Calculated properties

* the aqueous cleavage of the Si-N bond of Si(NH2)F2-NHSiH3 (a cluster model of silicon nitride) by acid hydrolysis with H3O⁺, 3 further explicit waters, etchant at 1 mol/L, associative path: LC-ωPBE-D3(BJ)/SMD//B3LYP-D4 (remark: this method missed its lab check; in ωB97M-V/SMD it lies below a neighboring minimum, so is no barrier from that side) Gibbs energy of the second transition state relative to the separated reactants (H transfer, 25 °C) -13.5 kJ/mol
* amorphous HfO2 with 6.7 OH per nm², reaction O-H* + HfCp(NMe2)3 → O-Hf(C5H5)(NMe2)2* + HNMe2 (HfCp(NMe2)3 = (cyclopentadienyl)tris(dimethylamido)hafnium) at a full inhibitor layer of butyl(dimethylamino)dimethylsilane (bound by SiMe2(nBu)(NMe2) + H* → SiC6H15* + C2H7N; 2.5 per nm²), less one molecule per cell,, 1.19 nm² cell: r2SCAN+rVV10 (remark: one patch of a glass that a learned potential made) reacting H-N distance at the transition state 1.41 Å, reacting Hf-O distance at the transition state 2.35 Å, reacting O-H distance at the transition state 1.14 Å, reacting Hf-N distance at the transition state 2.25 Å
* GaP (F-43m, cubic), substitutional Sn solute on the Ga site at a coherent (111) twin boundary, a rotation twin, charge +1: r2SCAN (VASP) Bader charge of Sn (on the site nearest the fault plane) 1.0 e, shortest Sn-P distance (on the site nearest the fault plane) 2.499 Å, displacement of Sn off its site (on the site nearest the fault plane) 0.01 Å, Bader charge of Sn (far from the fault) 1.0 e, shortest Sn-P distance (far from the fault) 2.496 Å, displacement of Sn off its site (far from the fault) 0.01 Å
* Mo(110) (clean surface), MoOCl4 adsorbed on a full inhibitor layer of trimethoxy(propyl)silane (bound by Si(nPr)(OMe)3 → SiC5H13O2* + CH2O* + ½ H2; 2.0 per nm²), less one molecule per cell,, 1.54 nm² cell: r2SCAN+rVV10 (remark: not checked against measurements) molecular adsorption energy (negative if bound) -6.86 eV
* β-N<sub>4</sub>Si<sub>3</sub> (P6<sub>3</sub>/m, hexagonal), Mn<sub>Si</sub>, charge +1, spin 1, about Cs symmetry, nucleus: Si with 4 N at 1.72 to 1.76 Å, 3.09 Å from the atom with the most spin, mean of 2 alike: r2SCAN on HSE06 geometries net spin on the atom (in its Voronoi cell) 0.009 electrons
* W(110) (clean surface), tetrakis(dimethylamido)hafnium adsorbed, 1.13 nm² cell: rev-vdW-DF2//r2SCAN+rVV10 (remark: this method missed its lab check on desorption) molecular adsorption energy (negative if bound) -3.41 eV
* amorphous Ga2O3, Ga atom (bonded to 5 O; 3.25 Å from the defect) at an O vacancy (charge 0; the missing O was bonded to 3 Ga; nearest metals Ga at 1.5 Å, Ga at 1.7 Å, Ga at 2.2 Å, Ga at 3.3 Å and Ga at 3.5 Å): DFT-r2SCAN (remark: not checked against measurements; a learned potential made the glass; with the core hole its sign may differ) initial-state Ga 1s binding-energy shift (relative to its element's mean in the defect-free film) 0.18 eV, initial-state Ga 1s binding-energy shift (relative to the same atom without the defect) 0.10 eV
* low-density SiO<sub>2</sub> glass, one HCl molecule: transition-state theory on rev-vdW-DF2 on r2SCAN+rVV10 geometries (remark: not checked against measurements; the glass is a bond-switching model; uncertain by an order of magnitude or more; a real film may be far more permeable; in some cells the top is approximate, as no saddle converged) log10 of the permeability in mol/(m s Pa) (dilute gas, 200 °C, median over 5 cells) -15.8, log10 of the permeability in mol/(m s Pa) (dilute gas, 400 °C, median over 5 cells) -15.6, log10 of the permeability in mol/(m s Pa) (dilute gas, 900 °C, median over 5 cells) -15.2
* substitutional Al on one Si site 2.5 Å below the Si-terminated (112) surface of tetragonal MoSi<sub>2</sub>: rev-vdW-DF2 height of Al above the clean surface's top atoms -2.48 Å, displacement of Al from the lattice site 0.04 Å, distance from Al to the nearest Si 2.50 Å, distance from Al to the nearest Mo 2.60 Å, Bader charge of Al 1.74 e, largest displacement of a host atom 0.13 Å
* Pca2₁ ZrO<sub>2</sub>, (001) film at +2% biaxial strain: r2SCAN+rVV10 effective coordination number of Zr 6.6, mean bond length of Zr 2.157 Å, effective coordination number of O 3.3, mean bond length of O 2.157 Å
* aqueous-phase scission of the silicon–germanium bond in SiH<sub>3</sub>-GeH<sub>3</sub> (a molecular model for SiGe) by the F⁻ ion, 3 further explicit waters, etchant at 1 mol/L, associative path: DLPNO-CCSD(T)/CBS//B3LYP-D4 plus ωB97M-V/SMD solvation (remark: this method missed its lab check; no saddle was found, so a constrained structure stands in for it) Gibbs energy of the third transition state relative to the separated reactants (Si-O forms, 25 °C) 63.8 kJ/mol
* Ge (Fd-3m), In on Ge's site at the coherent twin boundary on (111), charge 0, with its carrier, as in a heavily doped crystal: r2SCAN (VASP) relaxation volume (far from the fault) 11.2 Å³
* Ti<sub>42</sub>C<sub>17</sub>N<sub>41</sub> (amorphous), without spin: DFT-r2SCAN (remark: not checked against measurements; a learned potential made the glass; rough, from one cell) bulk modulus 150 GPa
* the gas-phase reaction MoO(OiPr)4 → MoO(OH)(OiPr)3 + propene: PBE0-D3(BJ) (remark: not checked against measurements) reaction enthalpy at 298 K 82.4 kJ/mol, reaction entropy at 298 K and 1 bar 193 J/(mol K)
* the reaction CHNH2* → NH2* + CH* on Si-terminated NbSi2(10-12): RPBE//rev-vdW-DF2 (remark: the surface itself rearranges) activation barrier from the adsorbed reactant 0.89 eV
* amorphous MoO3 with 4.1 OH per nm² (a model of molybdenum's native oxide), reaction O-H* + Hf(NMe2)4 → O-Hf(NMe2)3* + HNMe2 (Hf(NMe2)4 = tetrakis(dimethylamido)hafnium) at a full inhibitor layer of aniline (bound by aniline + OH* → C6H6N* + H2O; 2.7 per nm²), 1.46 nm² cell: r2SCAN+rVV10 (remark: not checked against measurements; a structure isn't fully relaxed; from a constrained structure, not a true saddle; its electronic state is in doubt; one patch of a glass that a learned potential made) transition-state energy (relative to the separated reactants) -0.79 eV, activation barrier (from the adsorbed state) 1.14 eV
* RuSi (Pm-3m, cubic), vacancy-mediated Ru self-diffusion jump, 2.91 Å jump with fractional vector 1, 0, 0: RPBE + a wind-force scattering model (remark: the same calculation in r2SCAN missed its lab check; its sign is often wrong in transition metals) electron-wind coefficient K, the wind's effective charge times the resistivity (negative if pushed along the electron flow) (current along the jump) -406 μΩ cm
* LaPt (Cmcm, orthorhombic): DFT-r2SCAN (remark: not checked against measurements) product ρλ of resistivity and mean free path (constant mean free path, along a) 11.5 ×10⁻¹⁶ Ω m², product ρλ of resistivity and mean free path (constant mean free path, along b) 15.1 ×10⁻¹⁶ Ω m², product ρλ of resistivity and mean free path (constant mean free path, along c) 8.53 ×10⁻¹⁶ Ω m², product ρλ of resistivity and mean free path (constant mean free path, averaged over directions) 11.1 ×10⁻¹⁶ Ω m²
* single-layer GaSe capped with an antiparallel ZrS<sub>2</sub> monolayer in the AbbA CbA arrangement, sites lettered from the bottom, anions in capitals, strained to a common lattice: DFT (LDA) (remark: not checked against measurements) valence band maximum relative to the vacuum above -6.006 eV, conduction band minimum relative to the vacuum above -5.519 eV
* Y,Nb-codoped polar orthorhombic ZrO<sub>2</sub> (Pca2₁) with 6.25% Y and 6.25% Nb on the cation sites, (001) film at +2% biaxial strain, one quasi-random Zr28Y2Nb2O64 cell, single domain, axis 1 the long one and 3 along the polarization as counted from fluorite: DFT-r2SCAN (remark: not checked against measurements) piezoelectric constant d33,f of a clamped film (along its normal) -8.03 pm/V
* tetragonal (P42/nmc) phase of ZrO<sub>2</sub> doped with Mn on 3.12% of cation sites, with 1.56% of the O sites vacant for charge compensation, stress-free, one quasi-random Zr31MnO63 cell: HSE06 on r2SCAN+rVV10 geometries (remark: not checked against measurements) calculated band gap (counting any defect levels) 4.2 eV
* aqueous cleavage of the Si-O bond of Si(OH)-O at a corner of the prism Si6O9, on the edge between its two triangles, whose other corners bear H (a cluster model of SiO2) by water (helped by H3PO4), 3 further explicit waters, etchant at 1 mol/L, associative path: ωB97M-V/SMD//B3LYP-D4 (remark: this method missed its lab check; the change with temperature is unreliable) Gibbs energy barrier at 80 °C (largest rise from the reactants or any minimum reached first) 115.7 kJ/mol, log10 of the Eyring rate per bond in s⁻¹ (80 °C, 1 mol/L of etchant) -4.2, Gibbs energy barrier at 160 °C (largest rise from the reactants or any minimum reached first) 134.8 kJ/mol, log10 of the Eyring rate per bond in s⁻¹ (160 °C, 1 mol/L of etchant) -3.3
* amorphous InGaZnO<sub>4</sub> (a-InGaZnO<sub>4</sub>), Zn atom (bonded to 4 O at 1.94 to 2.06 Å), defect-free, quenched sample 4: r2SCAN with semicore states (remark: such values missed their lab check; a learned potential made the glass) quadrupole coupling C_Q of ⁶⁷Zn 19.9 MHz
* wurtzite ZnO doped with 25% Ca on the cation sites, (0001) film at 0% biaxial strain, one quasi-random Zn36Ca12O48 cell: DFT-PBEsol (remark: not checked against measurements) electromechanical coupling kt² 18.3 %